Relaxed structures from a DFT study of AlH2Cl adsorbed on Al-terminated Ni2Al3(10-11)

They can include metastable forms and reference structures, such as a clean host or a free molecule. Learned potentials proposed many of the starting structures, and made any amorphous part.

A slab (Al61ClH2Ni30), relaxed in rev-vdW-DF2 with the first 50 atoms held:
94
Lattice="11.7163 0 0 -5.5533 10.3166 0 0 0 25" pbc="T T F"
Al 5.361 1.13 6
Al 1.908 3.193 6
Al -1.546 5.256 6
Al 6.716 7.32 6
Al 3.262 9.383 6
Al 2.685 0.572 6.107
Al 8.154 1.882 6.054
Al -0.769 2.635 6.107
Al 4.7 3.946 6.054
Al 7.493 4.698 6.107
Al 1.246 6.009 6.054
Al 4.039 6.762 6.107
Al -2.208 8.072 6.054
Al 0.585 8.825 6.107
Al 6.055 10.136 6.054
Ni 9.837 0.777 7.418
Ni 6.383 2.841 7.418
Ni 2.929 4.904 7.418
Ni -0.524 6.967 7.418
Ni -3.978 9.031 7.418
Ni 7.162 0.221 7.528
Ni 3.708 2.284 7.528
Ni 0.254 4.348 7.528
Ni -3.2 6.411 7.528
Ni 5.063 8.474 7.528
Al 2.598 0.427 8.839
Al -0.856 2.49 8.839
Al 7.407 4.553 8.839
Al 3.953 6.617 8.839
Al 0.499 8.68 8.839
Al 5.391 1.179 8.892
Al 8.184 1.932 8.946
Al 1.937 3.243 8.892
Al 4.73 3.995 8.946
Al -1.517 5.306 8.892
Al 1.276 6.059 8.946
Al 6.746 7.369 8.892
Al -2.178 8.122 8.946
Al 3.292 9.433 8.892
Al 6.085 10.185 8.946
Ni 7.074 0.074 10.257
Ni 3.62 2.138 10.257
Ni 0.166 4.201 10.257
Ni -3.287 6.264 10.257
Ni 4.975 8.328 10.257
Ni 0.945 1.582 10.366
Ni 9.207 3.645 10.366
Ni 5.753 5.708 10.366
Ni 2.299 7.771 10.366
Ni -1.155 9.835 10.366
Al 8.099 1.797 11.63
Al 1.193 5.929 11.642
Al 6.009 10.051 11.646
Al 2.601 0.442 11.711
Al -0.844 2.511 11.7
Al 4.655 3.862 11.651
Al 3.964 6.636 11.713
Al -2.263 7.979 11.671
Al 0.514 8.695 11.705
Al 5.411 1.214 11.762
Al 1.963 3.287 11.767
Al 7.438 4.605 11.752
Al -1.479 5.347 11.751
Al 6.769 7.425 11.758
Al 3.317 9.473 11.771
Ni 0.829 1.429 13.181
Ni 6.418 2.897 13.243
Ni 9.088 3.453 13.159
Ni 5.664 5.533 13.218
Ni 2.199 7.585 13.196
Ni -1.255 9.667 13.182
Ni 9.894 0.862 13.261
Ni 2.968 4.987 13.273
Ni -0.488 7.067 13.256
Ni -3.918 9.097 13.279
Al 7.989 1.59 14.405
Al -0.746 2.742 14.448
Al 4.545 3.695 14.435
Al -1.638 5.276 14.431
Al 1.04 5.73 14.408
Al 5.924 9.898 14.418
Al 2.697 0.628 14.468
Al 5.334 1.115 14.467
Al 1.89 3.178 14.468
Al 4.073 6.81 14.464
Al 6.711 7.314 14.502
Al 0.64 8.895 14.459
Al 3.285 9.349 14.475
Al 7.479 4.603 14.57
Al -2.261 7.969 14.575
H 6.899 7.213 16.255
H -2.396 7.82 16.299
Al -3.346 6.303 16.454
Cl -3.058 5.813 18.504

A slab (Al61ClH2Ni30), relaxed in rev-vdW-DF2 with the first 50 atoms held:
94
Lattice="11.7163 0 0 -5.5533 10.3166 0 0 0 25" pbc="T T F"
Al 5.361 1.13 6
Al 1.908 3.193 6
Al -1.546 5.256 6
Al 6.716 7.32 6
Al 3.262 9.383 6
Al 2.685 0.572 6.107
Al 8.154 1.882 6.054
Al -0.769 2.635 6.107
Al 4.7 3.946 6.054
Al 7.493 4.698 6.107
Al 1.246 6.009 6.054
Al 4.039 6.762 6.107
Al -2.208 8.072 6.054
Al 0.585 8.825 6.107
Al 6.055 10.136 6.054
Ni 9.837 0.777 7.418
Ni 6.383 2.841 7.418
Ni 2.929 4.904 7.418
Ni -0.524 6.967 7.418
Ni -3.978 9.031 7.418
Ni 7.162 0.221 7.528
Ni 3.708 2.284 7.528
Ni 0.254 4.348 7.528
Ni -3.2 6.411 7.528
Ni 5.063 8.474 7.528
Al 2.598 0.427 8.839
Al -0.856 2.49 8.839
Al 7.407 4.553 8.839
Al 3.953 6.617 8.839
Al 0.499 8.68 8.839
Al 5.391 1.179 8.892
Al 8.184 1.932 8.946
Al 1.937 3.243 8.892
Al 4.73 3.995 8.946
Al -1.517 5.306 8.892
Al 1.276 6.059 8.946
Al 6.746 7.369 8.892
Al -2.178 8.122 8.946
Al 3.292 9.433 8.892
Al 6.085 10.185 8.946
Ni 7.074 0.074 10.257
Ni 3.62 2.138 10.257
Ni 0.166 4.201 10.257
Ni -3.287 6.264 10.257
Ni 4.975 8.328 10.257
Ni 0.945 1.582 10.366
Ni 9.207 3.645 10.366
Ni 5.753 5.708 10.366
Ni 2.299 7.771 10.366
Ni -1.155 9.835 10.366
Al 8.104 1.798 11.637
Al 4.641 3.878 11.643
Al 6.023 10.05 11.643
Al 2.615 0.444 11.718
Al -0.833 2.524 11.719
Al 7.421 4.582 11.713
Al -1.488 5.363 11.723
Al 1.18 5.917 11.689
Al 3.966 6.639 11.719
Al -2.253 7.976 11.684
Al 0.519 8.72 11.746
Al 3.333 9.473 11.749
Al 5.406 1.236 11.755
Al 1.968 3.284 11.771
Al 6.77 7.415 11.77
Ni 0.834 1.404 13.195
Ni 9.091 3.441 13.185
Ni 5.648 5.522 13.202
Ni -0.474 7.052 13.243
Ni 2.205 7.604 13.164
Ni -1.262 9.665 13.203
Ni 9.91 0.859 13.251
Ni 6.425 2.948 13.26
Ni 2.932 5.019 13.313
Ni -3.882 9.093 13.314
Al 5.346 1.133 14.444
Al 7.971 1.57 14.394
Al 4.495 3.67 14.405
Al -1.513 5.23 14.365
Al 3.279 9.362 14.434
Al 5.913 9.842 14.409
Al 2.727 0.686 14.459
Al -0.765 2.671 14.492
Al 1.803 3.25 14.463
Al 7.561 4.759 14.468
Al 4.099 6.84 14.467
Al 6.775 7.271 14.46
Al -2.25 7.884 14.623
Al 0.634 8.901 14.552
Al 1.133 5.954 14.666
H 1.016 6.254 16.381
Al 0.453 7.891 16.869
Cl -1.899 7.815 16.99
H 0.918 7.982 18.39

A slab (Al61ClH2Ni30), relaxed in rev-vdW-DF2 with the first 50 atoms held:
94
Lattice="11.7163 0 0 -5.5533 10.3166 0 0 0 25" pbc="T T F"
Al 5.361 1.13 6
Al 1.908 3.193 6
Al -1.546 5.256 6
Al 6.716 7.32 6
Al 3.262 9.383 6
Al 2.685 0.572 6.107
Al 8.154 1.882 6.054
Al -0.769 2.635 6.107
Al 4.7 3.946 6.054
Al 7.493 4.698 6.107
Al 1.246 6.009 6.054
Al 4.039 6.762 6.107
Al -2.208 8.072 6.054
Al 0.585 8.825 6.107
Al 6.055 10.136 6.054
Ni 9.837 0.777 7.418
Ni 6.383 2.841 7.418
Ni 2.929 4.904 7.418
Ni -0.524 6.967 7.418
Ni -3.978 9.031 7.418
Ni 7.162 0.221 7.528
Ni 3.708 2.284 7.528
Ni 0.254 4.348 7.528
Ni -3.2 6.411 7.528
Ni 5.063 8.474 7.528
Al 2.598 0.427 8.839
Al -0.856 2.49 8.839
Al 7.407 4.553 8.839
Al 3.953 6.617 8.839
Al 0.499 8.68 8.839
Al 5.391 1.179 8.892
Al 8.184 1.932 8.946
Al 1.937 3.243 8.892
Al 4.73 3.995 8.946
Al -1.517 5.306 8.892
Al 1.276 6.059 8.946
Al 6.746 7.369 8.892
Al -2.178 8.122 8.946
Al 3.292 9.433 8.892
Al 6.085 10.185 8.946
Ni 7.074 0.074 10.257
Ni 3.62 2.138 10.257
Ni 0.166 4.201 10.257
Ni -3.287 6.264 10.257
Ni 4.975 8.328 10.257
Ni 0.945 1.582 10.366
Ni 9.207 3.645 10.366
Ni 5.753 5.708 10.366
Ni 2.299 7.771 10.366
Ni -1.155 9.835 10.366
Al 8.107 1.799 11.647
Al 4.645 3.861 11.629
Al 1.203 5.923 11.649
Al -2.258 7.991 11.639
Al 2.608 0.438 11.698
Al -0.854 2.504 11.71
Al 7.416 4.576 11.702
Al 6.789 7.409 11.748
Al 0.509 8.695 11.708
Al 5.997 10.042 11.671
Al 5.414 1.22 11.773
Al 1.956 3.273 11.762
Al -1.49 5.347 11.77
Al 3.988 6.675 11.763
Al 3.313 9.489 11.763
Ni 0.842 1.412 13.18
Ni 9.088 3.49 13.187
Ni 2.96 4.954 13.233
Ni 5.629 5.519 13.166
Ni 2.213 7.598 13.214
Ni -1.259 9.644 13.195
Ni 9.904 0.842 13.293
Ni 6.443 2.926 13.262
Ni -0.487 7.052 13.272
Ni -3.946 9.134 13.26
Al 2.751 0.657 14.437
Al 8.018 1.626 14.414
Al 4.533 3.649 14.403
Al 7.517 4.824 14.445
Al 1.093 5.762 14.434
Al 6.583 7.362 14.427
Al -2.434 7.774 14.396
Al 5.39 1.094 14.478
Al -0.754 2.7 14.458
Al 1.875 3.18 14.465
Al -1.56 5.24 14.474
Al 0.627 8.879 14.454
Al 3.294 9.347 14.51
Al 4.001 6.628 14.601
Al 6.002 10.024 14.582
H 3.338 9.257 16.265
Al 4.626 8.162 16.667
Cl 6.102 10.01 16.939
H 4.489 7.693 18.183

A slab (Al61ClH2Ni30), relaxed in rev-vdW-DF2 with the first 50 atoms held:
94
Lattice="11.7163 0 0 -5.5533 10.3166 0 0 0 25" pbc="T T F"
Al 5.361 1.13 6
Al 1.908 3.193 6
Al -1.546 5.256 6
Al 6.716 7.32 6
Al 3.262 9.383 6
Al 2.685 0.572 6.107
Al 8.154 1.882 6.054
Al -0.769 2.635 6.107
Al 4.7 3.946 6.054
Al 7.493 4.698 6.107
Al 1.246 6.009 6.054
Al 4.039 6.762 6.107
Al -2.208 8.072 6.054
Al 0.585 8.825 6.107
Al 6.055 10.136 6.054
Ni 9.837 0.777 7.418
Ni 6.383 2.841 7.418
Ni 2.929 4.904 7.418
Ni -0.524 6.967 7.418
Ni -3.978 9.031 7.418
Ni 7.162 0.221 7.528
Ni 3.708 2.284 7.528
Ni 0.254 4.348 7.528
Ni -3.2 6.411 7.528
Ni 5.063 8.474 7.528
Al 2.598 0.427 8.839
Al -0.856 2.49 8.839
Al 7.407 4.553 8.839
Al 3.953 6.617 8.839
Al 0.499 8.68 8.839
Al 5.391 1.179 8.892
Al 8.184 1.932 8.946
Al 1.937 3.243 8.892
Al 4.73 3.995 8.946
Al -1.517 5.306 8.892
Al 1.276 6.059 8.946
Al 6.746 7.369 8.892
Al -2.178 8.122 8.946
Al 3.292 9.433 8.892
Al 6.085 10.185 8.946
Ni 7.074 0.074 10.257
Ni 3.62 2.138 10.257
Ni 0.166 4.201 10.257
Ni -3.287 6.264 10.257
Ni 4.975 8.328 10.257
Ni 0.945 1.582 10.366
Ni 9.207 3.645 10.366
Ni 5.753 5.708 10.366
Ni 2.299 7.771 10.366
Ni -1.155 9.835 10.366
Al 4.671 3.862 11.647
Al -2.265 7.998 11.644
Al 5.995 10.068 11.642
Al 2.604 0.456 11.709
Al 8.091 1.786 11.657
Al -0.834 2.511 11.72
Al -1.486 5.361 11.729
Al 1.205 5.923 11.65
Al 3.969 6.632 11.713
Al 0.523 8.716 11.716
Al 5.407 1.227 11.754
Al 1.982 3.282 11.767
Al 7.441 4.61 11.766
Al 6.757 7.431 11.757
Al 3.324 9.468 11.76
Ni 9.107 3.443 13.137
Ni 0.823 1.399 13.24
Ni 6.443 2.906 13.246
Ni 5.651 5.523 13.233
Ni -0.471 7.073 13.243
Ni 2.184 7.573 13.217
Ni -3.937 9.138 13.25
Ni -1.263 9.656 13.193
Ni 9.864 0.866 13.254
Ni 2.989 4.994 13.274
Al 5.391 1.098 14.441
Al 4.545 3.65 14.418
Al -1.621 5.281 14.395
Al 1.036 5.697 14.418
Al 6.772 7.276 14.445
Al -2.366 7.835 14.42
Al 3.212 9.392 14.449
Al 5.852 9.826 14.4
Al 2.742 0.659 14.456
Al -0.775 2.675 14.544
Al 1.887 3.188 14.459
Al 4.107 6.867 14.453
Al 0.613 8.877 14.483
Al 8.029 1.685 14.559
Al 7.494 4.67 14.612
H 8.222 2.027 16.246
H -1.19 2.76 16.223
Al 8.979 3.582 16.543
Cl 9.092 3.875 18.652

A slab (Al61ClH2Ni30), relaxed in rev-vdW-DF2 with the first 50 atoms held:
94
Lattice="11.7163 0 0 -5.5533 10.3166 0 0 0 25" pbc="T T F"
Al 5.361 1.13 6
Al 1.908 3.193 6
Al -1.546 5.256 6
Al 6.716 7.32 6
Al 3.262 9.383 6
Al 2.685 0.572 6.107
Al 8.154 1.882 6.054
Al -0.769 2.635 6.107
Al 4.7 3.946 6.054
Al 7.493 4.698 6.107
Al 1.246 6.009 6.054
Al 4.039 6.762 6.107
Al -2.208 8.072 6.054
Al 0.585 8.825 6.107
Al 6.055 10.136 6.054
Ni 9.837 0.777 7.418
Ni 6.383 2.841 7.418
Ni 2.929 4.904 7.418
Ni -0.524 6.967 7.418
Ni -3.978 9.031 7.418
Ni 7.162 0.221 7.528
Ni 3.708 2.284 7.528
Ni 0.254 4.348 7.528
Ni -3.2 6.411 7.528
Ni 5.063 8.474 7.528
Al 2.598 0.427 8.839
Al -0.856 2.49 8.839
Al 7.407 4.553 8.839
Al 3.953 6.617 8.839
Al 0.499 8.68 8.839
Al 5.391 1.179 8.892
Al 8.184 1.932 8.946
Al 1.937 3.243 8.892
Al 4.73 3.995 8.946
Al -1.517 5.306 8.892
Al 1.276 6.059 8.946
Al 6.746 7.369 8.892
Al -2.178 8.122 8.946
Al 3.292 9.433 8.892
Al 6.085 10.185 8.946
Ni 7.074 0.074 10.257
Ni 3.62 2.138 10.257
Ni 0.166 4.201 10.257
Ni -3.287 6.264 10.257
Ni 4.975 8.328 10.257
Ni 0.945 1.582 10.366
Ni 9.207 3.645 10.366
Ni 5.753 5.708 10.366
Ni 2.299 7.771 10.366
Ni -1.155 9.835 10.366
Al 8.101 1.807 11.631
Al 4.65 3.858 11.622
Al 1.206 5.927 11.635
Al -2.259 7.989 11.643
Al 6.004 10.055 11.64
Al 2.609 0.446 11.71
Al -0.856 2.512 11.708
Al 7.432 4.584 11.732
Al 3.971 6.657 11.739
Al 0.517 8.687 11.708
Al 5.415 1.211 11.76
Al 1.956 3.278 11.767
Al -1.477 5.343 11.761
Al 6.768 7.416 11.779
Al 3.303 9.486 11.764
Ni 9.892 0.866 13.247
Ni 0.829 1.407 13.197
Ni 6.425 2.897 13.226
Ni 2.964 4.97 13.24
Ni 5.646 5.52 13.164
Ni -3.926 9.121 13.246
Ni -1.252 9.652 13.192
Ni 9.058 3.447 13.255
Ni -0.479 7.054 13.256
Ni 2.198 7.546 13.257
Al 7.958 1.526 14.383
Al -0.726 2.749 14.447
Al 4.539 3.669 14.375
Al -1.671 5.29 14.444
Al 1.022 5.668 14.391
Al -2.348 7.853 14.44
Al 0.662 8.915 14.448
Al 5.911 9.881 14.426
Al 2.707 0.609 14.473
Al 5.324 1.118 14.465
Al 1.914 3.155 14.474
Al 6.757 7.311 14.494
Al 3.336 9.305 14.453
Al 7.41 4.659 14.583
Al 4.06 6.686 14.587
H 4.181 6.329 16.296
Al 5.849 6.696 16.789
Cl 6.711 4.492 16.895
H 5.692 7.197 18.292
